At the vdW-DF-cx level, TaSeCl (Pmn21) shows a mean atomic volume of 21.6 Å³/atom.
According to DFT (r2SCAN), Y24FeSi7 (Pm) has a ρ of 4.42 g/cc, a formation energy ΔEcp relative to the most competing phases of 38 meV/atom, an E_coh of 4.68 eV/atom and an electronic density of states at the Fermi level N(EF) of 0.40 per eV per atom.
At the DFT (r2SCAN) level, Sr2ScW2N6 (I4/mmm) shows a magnetization M of 0.00 μB/atom.
According to DFT (r2SCAN), interstitial Cu in In2AlN3 (Cmc21) (remark: may include the filling of a band) has a binding energy Eb of one inserted Cu atom of -3.56 eV.
At the r2SCAN+rVV10 level, Ba3La13Bi12 (R3) shows a formation enthalpy of -1.12 eV/atom.
According to r2SCAN+rVV10, Ba2TeSe (R-3m) has a ρ of 5.06 g/cc, a formation energy ΔEcp relative to the most competing phases of 12 meV/atom and an E_coh of 4.66 eV/atom.
At the r2SCAN+rVV10 level, NaLi2Co4Ga5 (P4/nmm) shows a maximum local magnetic moment of 0.87 μ_B, a saturation magnetisation μ_0M_s of 0.00 T and an abs(P(EF)) of 0.00 %.
At the RPBE level, a NiIrAs2Se2(010) slab (Pc) (slab: large) shows an adsorption energy of atomic hydrogen at the GGA-RPBE level of -0.13 eV, an adsorption energy of atomic sulfur at the GGA-RPBE level of 0.53 eV and a ΔE_H* − ΔE_S* (RPBE) of -0.66 eV.
At the DFT (r2SCAN) level, zinc fluoroberyllate (Pnma) shows a K0 of 58 GPa.
At the hybrid DFT (HSE06) level, LiCu3Ti2O6 (C2/m) shows a formation enthalpy of -2.09 eV/atom.
According to RPBE, the (11-20) surface of Ba6Mg2Bi (P-62m) has a RPBE E_ads(N2, molecular) of -1.42 eV.
At the DFT (r2SCAN) level, Mn3Co8Si5 (Pm-3m) shows a K0 of 238 GPa.